DFT results

At the HSE level, a neutral Rh-on-Ge antisite in CaPdRhGe2 in I-4m2 (25-atom cell, from the pure elements) (remark: doubtful: it includes the strain energy of another functional's geometry) shows a formation energy of 1.03 eV.
At the GGA-PBEsol level, a neutral Cu vacancy in tetragonal CdCu2Ca5 in I4/mcm, no. 140 (32-atom host supercell, chemical potentials taken from the elemental phases) shows a formation energy of 0.61 eV.
According to HSE, a neutral Sb vacancy (site 4 of 4) in monoclinic GaIn4PSb4 in Cm, no. 8 (30-atom host supercell, chemical potentials taken from the elemental phases) (remark: doubtful: it includes the strain energy of another functional's geometry) has a formation energy of 3.04 eV.
According to r2SCAN+D3(BJ), neutral Al on the Te site (site 2 of 2) in orthorhombic Al2SrTe4 in Cccm, no. 66 (28-atom host supercell, chemical potentials taken from the elemental phases) has a formation energy of 4.20 eV.
According to GGA-PBEsol, a neutral In vacancy in tetragonal InPd2Th2 in P4/mbm, no. 127 (30-atom host supercell, chemical potentials taken from the elemental phases) has a formation energy of 2.54 eV.
At the r2SCAN+SOC level, a neutral Mo vacancy (site 1 of 4) in cubic Mo15Ta in Pm-3m, no. 221 (32-atom supercell, Ta-rich conditions) shows a formation energy of 3.57 eV.
According to r²SCAN, neutral Sn on the Ge site (site 2 of 4) in triclinic SnSi5C2Ge4 in P1, no. 1 (24-atom host supercell, chemical potentials taken from the elemental phases) has a formation energy of 1.04 eV.
According to r²SCAN, a neutral Ti vacancy (site 1 of 2) in monoclinic TiZrHfN3 in P2/m, no. 10 (24-atom host supercell, chemical potentials taken from the elemental phases) has a formation energy of 3.09 eV.
According to r²SCAN, a neutral Au vacancy (12-fold site) in triclinic Cu2Au10Ca in P-1, no. 2 (26-atom host supercell, chemical potentials taken from the elemental phases) has a formation energy of 0.84 eV.
According to PET-OMat-S (machine-learned potential), neutral Nb on the Zr site in tetragonal NbZrGe2Sb2 in P4mm, no. 99 (24-atom host supercell, chemical potentials taken from the elemental phases) has a formation energy of 0.90 eV.
At the HSE level, a neutral native S interstitial in monoclinic InNa5S4 in P2_1/m, no. 11 (40-atom host supercell, chemical potentials taken from the elemental phases) (remark: doubtful: it includes the strain energy of another functional's geometry) shows a formation energy of 0.70 eV.
According to HSE, a neutral Ti vacancy (site 2 of 2) in triclinic VTi2HfSi8 in P1, no. 1 (36-atom host supercell, chemical potentials taken from the elemental phases) (remark: doubtful: it includes the strain energy of another functional's geometry) has a formation energy of 2.55 eV.
According to SevenNet-0 (machine-learned potential), a neutral Ge vacancy (site 2 of 3) in orthorhombic ordered Ge0.75Si0.25 in Pmc2_1, no. 26 (32-atom supercell, Ge-rich conditions) (remark: doubtful: a label or description may not fit the structure that was computed) has a formation energy of 1.44 eV.
At the optB88-vdW level, a neutral As vacancy (site 4 of 5) in monoclinic Al3Ga3NAs5 in Pm, no. 6 (24-atom host supercell, chemical potentials taken from the elemental phases) (remark: doubtful: it includes the strain energy of another functional's geometry) shows a formation energy of 2.10 eV.
At the HSE level, a neutral Bi vacancy in AuNiBi in F-43m (24-atom cell, from the pure elements) (remark: doubtful: it includes the strain energy of another functional's geometry) shows a formation energy of 2.61 eV.
According to HSE, a neutral Y vacancy in orthorhombic CuNiY in Pmma, no. 51 (24-atom host supercell, chemical potentials taken from the elemental phases) (remark: doubtful: it includes the strain energy of another functional's geometry) has a formation energy of 3.69 eV.
At the HSE level, neutral Sn on the Ir site in trigonal Sn3NiIr2Sc3 in P31m, no. 157 (27-atom host supercell, chemical potentials taken from the elemental phases) (remark: doubtful: it includes the strain energy of another functional's geometry) shows a formation energy of 2.38 eV.
According to MS-PBEl, a neutral Hf-on-Al antisite in HfCoAl in P31m (27-atom cell, from the pure elements) (remark: doubtful: it includes the strain energy of another functional's geometry) has a formation energy of 1.07 eV.
According to r2SCAN+rVV10, a neutral C vacancy (site 1 of 2) in orthorhombic K2HN3C3O3 in Cmcm, no. 63 (24-atom host supercell, chemical potentials taken from the elemental phases) (remark: doubtful: it includes the strain energy of another functional's geometry) has a formation energy of 4.11 eV.
According to r²SCAN, a neutral Al vacancy (5-fold site) in tetragonal Al2PdPtLa in P4/nmm, no. 129 (30-atom host supercell, chemical potentials taken from the elemental phases) has a formation energy of 1.86 eV.
At the HSE level, a neutral Au vacancy (site 4 of 5) in triclinic In6Au5Sb4 in P1, no. 1 (30-atom host supercell, chemical potentials taken from the elemental phases) (remark: doubtful: it includes the strain energy of another functional's geometry) shows a formation energy of 0.79 eV.
At the LDA level, a neutral native Y interstitial in rhombohedral Y8CGe3Te4 in R-3m, no. 166 (32-atom host supercell, chemical potentials taken from the elemental phases) (remark: doubtful: it includes the strain energy of another functional's geometry) shows a formation energy of 0.94 eV.
According to r²SCAN, a neutral Ca-on-La antisite in CaLa2Cu2Al7 in C2/m (36-atom cell, from the pure elements) has a formation energy of 0.54 eV.
According to LDA, a neutral native Si interstitial in tetragonal Cu2TiZrSi4 in P4mm, no. 99 (32-atom host supercell, chemical potentials taken from the elemental phases) (remark: doubtful: it includes the strain energy of another functional's geometry) has a formation energy of 0.62 eV.
According to GGA-PBEsol, a neutral native Fe interstitial in triclinic Fe9O10 in P-1, no. 2 (38-atom supercell, Fe-rich conditions) (remark: not the ground state) has a formation energy of 1.06 eV.
According to r²SCAN, neutral Co on the Fe site in tetragonal Pd2CoFe in I4/mmm, no. 139 (32-atom host supercell, chemical potentials taken from the elemental phases) has a formation energy of 0.45 eV.
At the vdW-DF3-opt1 level, a neutral Li-on-Ag antisite (site 1 of 2) in LiAg3I4 in I-42m (32-atom cell, from the pure elements) (remark: doubtful: it includes the strain energy of another functional's geometry) shows a formation energy of -2.15 eV.
According to GGA-PBEsol, neutral S on the Se site in monoclinic Pb4S2SeTe in C2, no. 5 (32-atom host supercell, chemical potentials taken from the elemental phases) has a formation energy of 0.06 eV.
According to GGA-PBEsol, a neutral Sb vacancy (site 2 of 3) in In2PSb in Pm (24-atom cell, from the pure elements) has a formation energy of 2.13 eV.
At the HSE level, a neutral In interstitial in Au14ZnIn in P4/mmm (32-atom cell, from the pure elements) (remark: doubtful: it includes the strain energy of another functional's geometry) shows a formation energy of 2.74 eV.
At the r2SCAN+D3(BJ)-ATM level, a neutral K vacancy in orthorhombic PdKH in Cmcm, no. 63 (36-atom host supercell, chemical potentials taken from the elemental phases) shows a formation energy of 2.67 eV.
At the r²SCAN level, a neutral Pb vacancy (site 3 of 3) in Pb5Sn2S7 in P-1 (28-atom cell, from the pure elements) shows a formation energy of 1.57 eV.